rhombohedral ordered Ba₀.₇₅Ca₀.₂₅Al₂ (No. 160) was studied in r2SCAN, where its ρλ product along the least favorable axis equals 18.1 ×10⁻¹⁶ Ω m². Within r2SCAN+rVV10, SbAs (R-3m) is found to have a ρλ product along the least favorable axis of 103 ×10⁻¹⁶ Ω m². tetragonal La₂ScMgO (No. 123) was studied in r2SCAN, where its ρλ product along the least favorable axis equals 17.8 ×10⁻¹⁶ Ω m². Within r2SCAN, orthorhombic SrCaRh₂Zn (No. 44) is found to have a ρλ product along the least favorable axis of 29.8 ×10⁻¹⁶ Ω m². tetragonal Sc₂CoRh (No. 123) was studied in r2SCAN, where its ρλ product along the least favorable axis equals 19.4 ×10⁻¹⁶ Ω m² and its degree of spin polarization of the current equals 12 %. orthorhombic Sr₃Ni₆Sb₄P₂ (No. 71) was studied in r2SCAN, where its ρλ product along the least favorable axis equals 43.6 ×10⁻¹⁶ Ω m². tetragonal Mg₄PdCu (No. 97) was studied in r2SCAN, where its ρλ product along the least favorable axis equals 11.4 ×10⁻¹⁶ Ω m². Within r2SCAN, orthorhombic IrGa₂ (No. 63) is found to have a ρλ product along the least favorable axis of 59.8 ×10⁻¹⁶ Ω m². rhombohedral YMg₂Al₉ (No. 166) was studied in r2SCAN, where its ρλ product along the least favorable axis equals 12.0 ×10⁻¹⁶ Ω m². Within r2SCAN+rVV10, Ag3Te2 (P4mm) is found to have a ρλ product along the least favorable axis of 29.4 ×10⁻¹⁶ Ω m². hexagonal Sc₂Cu₃Si (No. 194) was studied in r2SCAN, where its ρλ product along the least favorable axis equals 20.8 ×10⁻¹⁶ Ω m². Within r2SCAN, tetragonal Ni₅B₂P (No. 140) is found to have a ρλ product along the least favorable axis of 15.0 ×10⁻¹⁶ Ω m².